Computed values

Q: What does rev-vdW-DF2 give for the band of the C-C stretch of CH3 bonded to C (mixed with the N-C stretch of CH3 bonded to N; one mode per cell) at the reacting site before the step O-H* + O-Hf(NEtMe)3* → (O)2Hf(NEtMe)2* + HNEtMe (earlier: Hf(NEtMe)4 binds at O-H and loses NEtMe as HNEtMe) on amorphous SiO2 with 4.1 OH/nm² (1.5 nm² supercell) (remark: one small patch, and a learned potential made the glass)?
A: The mean bond length ⟨r⟩ of the stretching bonds is 1.521 Å.

Q: What does r2SCAN+rVV10 give for the band of the symmetric B-H stretch of BH2 bonded to Ge and Si (one mode per cell) at the reacting site after the step BH3(g) → BH2* + H* (at the two atoms of one dimer (bare Si and bare Ge)) on Si(001)-(2×1) slab with the remaining surface sites passivated by hydrogen (2.4 nm² supercell) (remark: the product may have lower forms)?
A: The mean bond length ⟨r⟩ of the stretching bonds is 1.204 Å and the bond-projected interatomic force constant in Cartesian coordinates is 20.3 eV/Å².